Computed values

According to r²SCAN, MgSSeZn in R3m (+3% biaxial strain in the (10-10) plane) has a static ε_r of 8.4.